- amorphous indium-gallium oxide (1:5 In:Ga), Ga atom (bonded to 5 O; 3.09 Å from the defect) at an O vacancy with two H 4.0 and 5.8 Å away (charge +2; as one H on metal and a hydroxyl; the missing O was bonded to 3 Ga; the metals nearest to the vacant site are Ga at 2.1 Å, Ga at 2.2 Å, Ga at 2.6 Å, Ga at 2.8 Å and Ga at 3.0 Å): r²SCAN (remark: not checked against measurements; a learned potential made the glass; includes a lasting rearrangement of the glass; without the cell's charged background, about 0.2 eV higher per unit of positive charge; with the core hole its sign may differ) initial-state Ga 1s binding energy relative to the average for gallium in the defect-free film 0.20 eV, Ga 1s binding energy shift in the initial-state approximation, relative to the same atom without the defect 0.17 eV
- amorphous Ga2O3, Ga atom (bonded to 5 O; 3.37 Å from the defect) at an O vacancy (charge +2; the missing O was bonded to 2 Ga; nearest metals Ga at 2.5 Å, Ga at 2.9 Å, Ga at 3.2 Å, Ga at 3.4 Å and Ga at 3.6 Å): r²SCAN (remark: not checked against measurements; a learned potential made the glass; includes a lasting rearrangement of the glass; without the cell's charged background, about 0.2 eV higher per unit of positive charge; with the core hole its sign may differ) initial-state Ga 1s binding energy relative to the average for gallium in the defect-free film -0.70 eV, Ga 1s binding energy shift in the initial-state approximation, relative to the same atom without the defect -0.23 eV
- amorphous indium-gallium oxide (1:2 In:Ga), Ga atom (neighbours O at 1.75, 1.79 and 1.82 Å; nearest metal Ga at 2.84 Å; 2.15 Å from the defect) at an O vacancy (charge +2; the missing O was bonded to 2 Ga; nearest metals Ga at 2.2 Å, Ga at 2.7 Å, Ga at 2.9 Å, In at 3.4 Å and In at 3.5 Å): r²SCAN (remark: not checked against measurements; a learned potential made the glass; without the cell's charged background, about 0.2 eV higher per unit of positive charge; with the core hole its sign may differ) initial-state Ga 1s binding energy relative to the average for gallium in the defect-free film 1.11 eV, Ga 1s binding energy shift in the initial-state approximation, relative to the same atom without the defect 1.51 eV
- a-InGaZnO (In:Ga:Zn = 1:4:1), Ga atom (neighbours O at 1.86, 1.87 and 1.88 Å; H at 1.58 Å; nearest metal Ga at 3.03 Å; 1.58 Å from the defect) at an O vacancy holding one H (charge -1; as H on metal; the missing O was bonded to 1 In and 2 Ga; nearest metals Ga at 1.8 Å, Ga at 2.0 Å, In at 2.5 Å, Zn at 3.3 Å and Ga at 3.4 Å): r²SCAN (remark: not checked against measurements; a learned potential made the glass; it may ionize in a larger cell; metals trap two of the electrons, and in HSE06 such forms are almost never as stable as charge +1; without the cell's charged background, about 0.2 eV higher per unit of positive charge; with the core hole its sign may differ) initial-state Ga 1s binding energy relative to the average for gallium in the defect-free film 0.38 eV, Ga 1s binding energy shift in the initial-state approximation, relative to the same atom without the defect 0.29 eV
- amorphous gallium-zinc oxide (5:1 Ga:Zn), Ga atom (with a share of the trapped electrons; neighbours O at 1.88, 1.91 and 1.96 Å; nearest metal Zn at 2.36 Å; 3.47 Å from the defect) at interstitial H (charge -1; as a hydroxyl; nearest metals Zn at 2.2 Å, Ga at 2.6 Å, Ga at 2.7 Å, Ga at 2.8 Å and Ga at 2.9 Å): r²SCAN (remark: not checked against measurements; a learned potential made the glass; metals trap two of the electrons; includes a lasting rearrangement of the glass; without the cell's charged background, about 0.2 eV higher per unit of positive charge; with the core hole its sign may differ) initial-state Ga 1s binding energy relative to the average for gallium in the defect-free film -0.22 eV, Ga 1s binding energy shift in the initial-state approximation, relative to the same atom without the defect -0.44 eV
- amorphous In-Ga-Zn oxide (In:Ga:Zn = 2:3:1), Ga atom (neighbours O at 1.81, 1.83, 1.87 and 1.88 Å; nearest metal In at 2.93 Å; 3.88 Å from the defect) at interstitial H (charge +1; as a hydroxyl; nearest metals Ga at 2.3 Å, Ga at 2.6 Å, In at 2.6 Å, In at 3.0 Å and Ga at 3.0 Å): r²SCAN (remark: not checked against measurements; a learned potential made the glass; without the cell's charged background, about 0.2 eV higher per unit of positive charge; with the core hole its sign may differ) initial-state Ga 1s binding energy relative to the average for gallium in the defect-free film -0.01 eV, Ga 1s binding energy shift in the initial-state approximation, relative to the same atom without the defect 0.41 eV